[rev-vdW-DF2] solid C4H11ClSi (SMILES C[Si](C)(C)CCl), molecular crystal, space group Pna21, 4 formula units per primitive cell: mean Si-C bond length = 1.884 Å, shortest intermolecular Cl-H contact = 2.75 Å, shortest intermolecular H-H contact = 2.28 Å, shortest intermolecular C-H contact = 2.92 Å